First-principles data

At the PBEsol level, wurtzite BeS in P63mc (+2% biaxial strain in the (0001) plane) (remark: without LO-TO splitting) shows a maximum zone-center phonon frequency (no LO-TO splitting) of 601 cm⁻¹.

According to HSE06, SiSn in P63mc (+2% biaxial strain in the (0001) plane) (remark: without LO-TO splitting) has a maximum zone-center phonon frequency (no LO-TO splitting) of 354 cm⁻¹.